GaAs (gallium(III) arsenide), Ga_As-Ga_As associate, charge 0, spin 1, about Cs symmetry, nucleus: As with 4 Ga at 2.45 to 2.47 Å, 3.91 Å from the atom with the most spin; HSE06 (remark: the ground state is unsure; the isotropic part lacks core polarization; in a test radical the isotropic part was over 25% off the all-electron value); principal HFCC A(⁷⁵As), smallest in magnitude 16.7 MHz; ⁷⁵As hyperfine principal component A2 (ordered by magnitude) 42.3 MHz; arsenic-75 hyperfine tensor eigenvalue with the largest absolute value 56.8 MHz